{"formula": "amorphous phase of In-Ga-Zn-O with 4:2:3 cation stoichiometry", "case": "In atom (bonded to 6 O; 3.75 Å from the defect) at an O vacancy (charge +2; the missing O was bonded to 1 In, 2 Ga and 1 Zn; nearest metals In at 2.2 Å, Ga at 2.2 Å, Ga at 2.4 Å, Zn at 3.1 Å and Ga at 3.2 Å)", "xc": "r²SCAN", "remark": "such values missed their lab check, which had only other elements; a learned potential made the glass; the structure isn't a minimum in HSE06", "quadrupole coupling C_Q of ¹¹⁵In [MHz]": 159, "field-gradient asymmetry η": 0.61}